Y2BiO2 in I4/mmm, Hf_{Y} center, 1/10 substitution by AM05 → density of states within about 0.4 eV of the Fermi energy 0.130 states/eV per atom
Hf6TiN7 in I4/mmm, Zr_{Hf} center (site 1 of 3), doped with 8.33% zirconium by r2SCAN → density of states within about 0.4 eV of the Fermi energy 0.328 states/eV per atom